At the DFT-r2SCAN level, Al₂In₃P₃Sb₂ (space group R3m, No. 160) (on the lattice of In3Al2As3Sb2) shows a mean distance to the nearest neighbour of 2.587 Å and a mean distance from the P site to its 4 nearest neighbours of 2.601 Å. According to DFT-PBEsol, Ga₂Ir₂Gd (space group I4/mmm, No. 139) (+2% uniaxial strain along [001], other dimensions held) has a mean distance to the nearest neighbour of 2.614 Å, a shortest distance from Ir to its first shell of neighbours of 2.462 Å and a longest distance from Ir to its first shell of neighbours of 2.462 Å. At the DFT-r2SCAN level, KCsSe (space group C2/m, No. 12) (on the lattice of CsTlSe) shows a mean distance to the nearest neighbour of 3.161 Å and a mean distance from the K site to its 3 nearest neighbours of 3.085 Å. According to DFT-HSE06, ZnGa2O4 (space group Cmcm) (on the lattice of ZnAl2O4) has a mean distance to the nearest neighbour of 1.919 Å and a mean distance from the Ga site to its 6 nearest neighbours of 1.943 Å.